{"formula": "intermediate of the gas-phase ligand exchange Ni(acac)2 + Al(CH3)3 → Ni(acac)(CH3) + Al(acac)(CH3)2", "case": "triplet, with both the old and the new bonds; acac: acetylacetonate", "xc": "PW6B95-D3(BJ)//ωB97X-D3(BJ)", "remark": "not checked against measurements; a ground state's spin is unsure", "ΔH_298 with respect to the isolated reactants [kJ/mol]": -114.4}
{"formula": "reactant complex of the gas-phase ligand exchange TiHCpCl2 + BH3 → TiH2CpCl + BH2Cl", "case": "2S+1 = 1", "xc": "r²SCAN-D4//ωB97X-D3(BJ)", "remark": "not checked against measurements", "ΔH_298 with respect to the isolated reactants [kJ/mol]": -174.7}
{"formula": "the product complex of the gas-phase abstraction Cu(dmap)2 + OH → Cu(CH3N(CH3)CHCH(CH3)O)(dmap) + H2O", "case": "singlet; dmap: 1-dimethylamino-2-propoxide", "xc": "r²SCAN-D4//ωB97X-D3(BJ)", "remark": "not checked against measurements", "ΔH_298 with respect to the isolated reactants [kJ/mol]": -216.0}
{"formula": "the reactant complex of the gas-phase ligand exchange AlH(CH3)2 + Si(CH3)3(N(CH3)2) → Al(N(CH3)2)(CH3)2 + SiH(CH3)3", "case": "singlet", "xc": "PW6B95-D3(BJ)//ωB97X-D3(BJ)", "remark": "not checked against measurements", "ΔH_298 with respect to the isolated reactants [kJ/mol]": -109.8}
{"formula": "product complex of the gas-phase ligand exchange AlF3 + Al(N(CH3)2)3 → Al(N(CH3)2)F2 + Al(N(CH3)2)2F", "case": "2S+1 = 1", "xc": "ωB97M-V//ωB97X-D3(BJ)", "remark": "not checked against measurements", "ΔH_298 with respect to the isolated reactants [kJ/mol]": -298.6}
{"formula": "pre-reaction complex of the gas-phase protolysis RuF5 + HI → RuF4I + HF", "case": "spin-3/2 state", "xc": "r²SCAN-D4//ωB97X-D3(BJ)", "remark": "not checked against measurements", "ΔH_298 with respect to the isolated reactants [kJ/mol]": -86.0}
{"formula": "intermediate in the homogeneous gas-phase conversion of MoOCl3 and N2H4 into MoO(NH2NH)Cl2 and HCl via protolysis", "case": "doublet, whose only reacting bonds are the old H-N and the new Mo-N, off the path", "xc": "PBE0-D3(BJ)//ωB97X-D3(BJ)", "remark": "not checked against measurements", "ΔH_298 with respect to the isolated reactants [kJ/mol]": -45.6}
{"formula": "pre-reaction complex of the gas-phase protolysis Hf(CH3O)2(OH)2 + H2O → Hf(CH3O)(OH)3 + CH3OH", "case": "2S+1 = 1", "xc": "PBE0-D3(BJ)//ωB97X-D3(BJ)", "remark": "not checked against measurements", "ΔH_298 with respect to the isolated reactants [kJ/mol]": -47.7}
{"formula": "reactant complex of the gas-phase protolysis Ru(acac)2(CO)2 + H2O2 → Ru(acac)(OOH)(CO)2 + Hacac", "case": "singlet; Hacac: acetylacetone (enol), acac: acetylacetonate", "xc": "r²SCAN-D4//ωB97X-D3(BJ)", "remark": "not checked against measurements", "ΔH_298 with respect to the isolated reactants [kJ/mol]": -42.5}
{"formula": "reactant complex of the gas-phase insertion Si(CH3)3(N(CH3)2) + SiHCl → CH3N(CH3)Si(CH3)2SiHClCH3", "case": "2S+1 = 1", "xc": "ωB97M-V//ωB97X-D3(BJ)", "remark": "not checked against measurements", "ΔH_298 with respect to the isolated reactants [kJ/mol]": -118.2}
{"formula": "product-side complex on the gas-phase ligand-exchange pathway from SiF2(CH3)2 + Al(CH3)3 to SiF(CH3)3 + Al(CH3)2F", "case": "2S+1 = 1", "xc": "ωB97M-V//ωB97X-D3(BJ)", "remark": "not checked against measurements", "ΔH_298 with respect to the isolated reactants [kJ/mol]": -109.8}
{"formula": "an intermediate of the gas-phase ligand exchange TiHI3 + BH3 → TiH2I2 + BH2I", "case": "singlet, with both the old and the new bonds", "xc": "r²SCAN-D4//ωB97X-D3(BJ)", "remark": "not checked against measurements", "ΔH_298 with respect to the isolated reactants [kJ/mol]": -106.4}